compound; space group; case; method; remark; result
InGaZnO₄:Lu (R3m, 25% substitution on the Zn site, [Lu] = 3.1×10²¹ cm⁻³); -; periodically doped crystal, Ga and Zn segregated by layer, neutral dopants, cell held at the pristine r2SCAN size and shape, no spin-orbit interaction; LAK on r2SCAN geometries; not checked against measurements; electron–dopant scattering potential (rms matrix element × cell volume) for states 1.12 Å⁻¹ apart and 2.69 eV from the band edge 21 eV Å³
Ni₂Si; Pnma; antisite Si on the Ni sublattice, Ni 4c site with nearest-neighbor Si at 2.32 Å; PBEsol + defect scattering theory; not checked against measurements; Δρ_0,avg/c in the dilute limit 22.3 μΩ cm per at.%
reaction MnI₃(g) + e⁻ → MnI₂⁻(g) + I(g); -; -; PBE0-D3(BJ)//ωB97X-D3(BJ); not checked against measurements; thermochemical reaction threshold ΔE(0 K) -0.59 eV
gas-phase ligand exchange between AlH(CH₃)₂ and SiH₂Cl₂ to form AlH(CH₃)Cl and SiH₂ClCH₃; -; -; ωB97X-D3(BJ); -; "entropy of activation at 298 K and 1 bar (singlet pathway, from separated reactants) -191.4 J/(mol K); zero-point energy of the singlet transition state relative to the separated reactants 9.5 kJ mol⁻¹"
non-crystalline SiO₂ with 4.1 surface OH groups per square nanometer; -; "tricarbonyl(1,3-cyclohexadiene)ruthenium adsorbed on a full inhibitor layer of (dimethylamino)trimethylsilane (bound by SiMe3(NMe2) + H* → SiC3H9* + C2H7N; 2.8 per nm²), A = 1.45 nm² per cell"; rev-vdW-DF2//r2SCAN+rVV10; "not checked against measurements; one patch of a glass that a learned potential made; the slab has a lower form"; adsorption energy of the intact molecule, negative when bound -0.44 eV
NH₂/NH-terminated β-Si₃N₄(0001) with 6.0 NH₂ nm⁻² and 6.0 NH nm⁻²; -; "surface N atom (bonded to H and Si, and to Si of the adsorbate; donating an H bond to N; level with the adsorbate-free surface's top heavy atom) beside the adsorbed product of the step N-H* + N-SiH3* → (N)2SiH2* + H2 (earlier: SiH3(NiPr2) binds at N-H and loses NiPr2 as HNiPr2), coverage 0.67 × 10¹⁴ cm⁻²"; HSE06 ΔSCF on r2SCAN+rVV10 geometries; "its lab check passed, but had no case like this; the product may have lower forms"; "binding energy E_b of the nitrogen 1s level with respect to the vacuum level of the surface without adsorbates (calibrated to one measured line) 401.16 eV; N 1s CLS relative to the substrate component 0.72 eV"
near-interface dangling-bond defect on a C atom bonded to three Si atoms, in SiO₂ on the polar (0001)/(000-1) surfaces of 4H-SiC; -; 0.8 Å into the 4H-SiC from interface 2, the C face, (000-1), of 4H-SiC against SiO2, total charge 0, reaction: C• + HF → C-F + H; RPBE; "one path at one site in one model; not checked against measurements"; "activation energy of the forward reaction 2.56 eV; activation energy of the reverse reaction 0.75 eV; energy difference between final and initial states, E_f − E_i 1.81 eV"
Mo((CH3)3CN)2(NH3) adsorbed on Mo/N-terminated β-Mo2N(001); -; -; RPBE//rev-vdW-DF2; "the same calculation in rev-vdW-DF2 missed its lab check; the program warned about an electronic state"; formation energy referenced to solid Mo and gas-phase CH₄, NH₃ and H₂ 6.88 eV
adsorbate-free Cu(111); -; I atom (bonded to 3 Cu of the surface) of reacted HI (split into I (on Cu) and H (on Cu)), coverage 1.14 × 10¹⁴ cm⁻²; RPBE ΔSCF on r2SCAN+rVV10 geometries; "not checked against measurements; other products may be lower"; chemical shift of the iodine 3d5/2 binding energy relative to iodine bonded to hydrogen in HI vapour, corrected by adding the work function of the adsorbate-free surface -3.46 eV
gas-phase reaction Ta(NtBu)(NEt2)3 + HF → Ta(NtBu)F(NEt2)2 + HNEt2; -; -; r2SCAN-D4//PBE0-D3(BJ); not checked against measurements; ΔH(298 K) of reaction -101.5 kJ mol⁻¹
gas-phase ion-pair formation e⁻ + InMe2(NC4H8) → InMe(NC4H8)⁺ + CH3⁻ + e⁻; -; ligand: pyrrolidino; B2GP-PLYP-D3(BJ)//ωB97X-D3(BJ); not checked against measurements; thermochemical reaction threshold ΔE(0 K) 8.67 eV
non-crystalline Al₂O₃ with 7.2 surface OH groups per square nanometer; -; "MoCl5 adsorbed on a full inhibitor layer of phenol (bound by phenol + OH* → C6H5O* + H2O; 3.6 per nm²), A = 1.11 nm² per cell"; transition-state theory on HSE06-D3(BJ)//r2SCAN+rVV10; "not checked against measurements; one patch of a glass that a learned potential made; the slab has a lower form; with estimated vibrations"; "Arrhenius activation energy E_a,des for desorption of the intact molecule, T = 400 °C 0.62 eV; log10 of the rate constant for non-dissociative desorption in s⁻¹ at 250 °C 10.5; log10 of the rate constant for non-dissociative desorption in s⁻¹ at 400 °C 11.9; log10 of the rate constant for non-dissociative desorption in s⁻¹ at 550 °C 12.7"
gas-phase reaction IrF4 → IrF3 + F; -; -; r2SCAN-D4//PBE0-D3(BJ); not checked against measurements; bond dissociation enthalpy (BDE) at 298 K 422.4 kJ mol⁻¹
wurtzite-type AlN with magnesium substituted on 8.33% and silicon on 8.33% of the cation sites; -; 0 GPa, Al₄₀Mg₄Si₄N₄₈ quasirandom supercell, single configuration; DFT-LDA; -; open-circuit longitudinal sound velocity along the c axis 10.73 km/s
amorphous phase of In-Ga-Zn-O with 10:1:1 cation stoichiometry; -; O atom (neighbours In at 2.11 Å (which has 5 O), In at 2.25 Å (6 O), In at 2.25 Å (5 O), In at 2.30 Å (5 O)), quenched, defect-free, sample ID 4, 1 eV broadening applied, energy calibrant: measured ZnO peak; r2SCAN with a full core hole; "not checked against measurements; a learned potential made the glass"; "peak absorption cross section at the oxygen K edge (1st peak out of 3) 1.22 Mb; peak absorption cross section at the oxygen K edge (2nd peak out of 3) 0.84 Mb; photoabsorption cross-section σ at the 3rd of 3 O K-edge peaks 0.59 Mb"
the reaction WBr5* + Si* → WBr4* + SiBr* on W(110); -; -; rev-vdW-DF2; this method puts whole depositions too far uphill; energy of reaction with all species adsorbed separately -0.26 eV
amorphous phase of In-Ga-Zn-O with 1:2:1 cation stoichiometry; -; "O atom (neighbours Ga at 1.85 Å (which has 4 O), Zn at 1.94 Å (5 O), In at 2.10 Å (6 O); H at 2.10 Å; 2.1 Å from the defect) at interstitial H (charge 0; as unbonded H; nearest metals Zn at 2.3 Å, Ga at 2.5 Å, Zn at 2.7 Å, Ga at 2.7 Å and In at 2.7 Å)"; HSE06 on r2SCAN geometries; "a learned potential made the glass; this form is never the stable one in HSE06"; "Fermi contact coupling A_iso of ¹⁷O -68.0 MHz; smallest-magnitude principal component of the oxygen-17 hyperfine interaction -51.0 MHz; oxygen-17 principal hyperfine parameter A of intermediate magnitude -51.0 MHz; ¹⁷O hyperfine coupling A_zz (largest-magnitude principal value) -102 MHz"
an O vacancy near the interface of Al2SiO5 on GaN(0001); -; 5.0 Å into the amorphous Al2SiO5 from interface 1, the Ga face, (0001), of GaN against Al2SiO5, total charge +1, reaction: H in the O vacancy → the vacancy + H on a nearby anion; r2SCAN + harmonic transition-state theory; "one path at one site in one model; only H's modes are counted, with one too many at the saddle; no tunnelling; not checked against measurements"; "hydrogen-to-deuterium isotope effect on the forward reaction rate at 125 °C 0.6; hydrogen-to-deuterium isotope effect on the forward reaction rate at 400 °C 0.8"
tetragonal BaTiO3; P4mm; Si on O's site, on the 1b site with 2 Ti neighbours at a mean 2.05 Å; HSE; the perfect host is probably unstable at 0 K; "nearest-neighbour Si–O distance, charge state +4 1.63 angstrom; Si off-site displacement, q = +4 1.49 angstrom; nearest-neighbour Si–O distance, charge state +2 1.70 angstrom; Si off-site displacement, q = +2 1.09 angstrom"
Cu₃Al; Pmmn; single Cu self-diffusion hop by the vacancy mechanism, Cu(4e) → equivalent site, d = 2.56 Å, Δx/a = -0.5, Δy/b = 0, Δz/c = -0.33, lattice parameters a < b; GGA-PBEsol; not checked against measurements; saddle-point energy relative to the initial state 0.84 eV
HMe-amd adsorbed on Sc/Si-terminated ScSi(010) (axes c < a < b); -; HMe-amd: N,N'-dimethylacetamidine; detailed balance with unit sticking on r2SCAN+rVV10//rev-vdW-DF2; "the same calculation in rev-vdW-DF2 missed its lab check on binding energies; the program warned about an electronic state"; "log10(k_des/s⁻¹) at 200 °C 0.4; log10(k_des/s⁻¹) at 300 °C 3.5; log10(k_des/s⁻¹) at 400 °C 5.7"
layered hexagonal (held flat) AlN with Zn on 6.25% of the cation sites and Mo on 2.08% of the cation sites; -; stress-free, one quasi-random Al44Zn3MoN48 cell; r2SCAN+rVV10; -; "mean Al charge state from Bader partitioning, positive for electron loss 2.53 e; mean Zn charge state from Bader partitioning, positive for electron loss 1.16 e; mean Mo charge state from Bader partitioning, positive for electron loss 2.31 e; mean N charge state from Bader partitioning, positive for electron loss -2.44 e"
free-standing ZrO₂ slab (parent phase: polar orthorhombic Pca21, orientation: (001), cation layers: 8); -; polarization along c, 1 OH⁻ adsorbed on the positive surface and 1 H⁺ on the negative surface per 27 Å² cell; r2SCAN on r2SCAN+rVV10 geometries; not checked against measurements; "γ_surf (mean of both faces, relative to the crystal and free H2O at 0 K) 1.23 J/m^2; E_form from bulk monoclinic P21/c and free molecular H₂O at 0 K 306.8 meV per cation; parent-crystal ΔE vs. bulk monoclinic (P21/c) 50.0 meV per cation"
the gas-phase reaction WO2F → WO2 + F; -; -; a collision-limit estimate on ωB97M-V//PBE0-D3(BJ) with Lindemann falloff; "not checked against measurements; spin-contaminated"; log k upper limit (base 10, k in s⁻¹) at 300 °C and 100 Pa N₂ -40.9
reactant complex of the gas-phase oxygen transfer Ru(PhEt) + N2O → RuO(PhEt) + N2; -; "triplet; PhEt: ethylbenzene"; ωB97X-D3(BJ); -; "N–O distance (bond broken in the reaction) 1.35 angstrom; Mayer bond order (MBO) of the N–O bond cleaved during the reaction 1.07; Ru–O separation for the bond created by the reaction 2.07 angstrom; Ru-O Mayer bond order (bond formed by the reaction) 0.49"
CaAg; Cmcm; -; RPBE; not checked against measurements; "total Fermi surface area, summed over both spins 20.9 Å⁻²; Fermi velocity averaged over the Fermi surface 6.86 ×10⁵ m/s; N(E_F) 0.657 states/(eV atom)"
vacancy left by removing one Ni atom from the Al/Ni-terminated (110) surface of CsCl-type NiAl; -; surface reconstruction not considered; GGA-PBEsol; not checked against measurements; effective formation energy, measured from the perfectly stoichiometric bulk crystal at 300 °C 0.69 eV
gas-phase dissociative ionization e⁻ + AlMe2(PH3) → AlMe(PH3) + CH3⁺ + 2 e⁻; -; -; r2SCAN-D4//ωB97X-D3(BJ); not checked against measurements; thermochemical reaction threshold ΔE(0 K) 12.52 eV
lone tantalum atom on a free-standing one-layer 1T-HfS₂ membrane with two S vacancies, one in each face and as near each other as possible; -; -; r2SCAN+rVV10; this method missed its lab check; "binding energy at the global-minimum site with respect to the free atom, positive if bound 6.07 eV; energy at the penetration transition state, referenced to the free atom -4.18 eV; most favourable site energy per Ta atom relative to bulk Ta 2.24 eV; relative energy of the pass-through transition state (zero: Ta atom in its bulk) 4.13 eV; energy of the lowest-energy site referenced to the adatom on the pristine sheet -0.90 eV; energy at the through-sheet saddle point with respect to an adatom on the defect-free sheet 0.99 eV"
Cl–Si(100)(2×1) with one Si–Cl bond per dimer atom; -; "surface Cl atom (bonded to Mo of the adsorbate; 2.4 Å above the adsorbate-free surface's top heavy atom) beside reacted MoO2Cl2 (turned into Cl3MoO2 (with Cl from the slab, on Si)), coverage 0.85 × 10¹⁴ cm⁻²"; r2SCAN+rVV10; other products may be lower; r(Cl_surf–Mo_ads) 2.26 angstrom
F_O defect in a-In-Ga-Zn-O with a cation ratio of In:Ga:Zn = 3:1:2; -; where the removed O had bonds to Ga (1.85 Å), Zn (2.02 and 2.05 Å) and In (2.11 Å); HISS; "a learned potential made the glass; not checked against measurements; one site in one model"; "reaction energy for filling the oxygen vacancy with ½F₂ (charge state 0 → +1, Fermi level at the CBM, negative if favorable) -3.98 eV; reaction energy for filling the oxygen vacancy with ½F₂ (charge state +2 → +1, Fermi level at the CBM, negative if favorable) -3.86 eV"
Ru; P6₃/mmc; vacancy-assisted Co migration, on the Ru sublattice, in a pair with one Ru vacancy; r²SCAN; this method missed its lab check on differences between solutes; "activation energy of diffusion with equilibrium vacancies 4.71 eV; activation energy of diffusion at a fixed vacancy concentration 1.89 eV"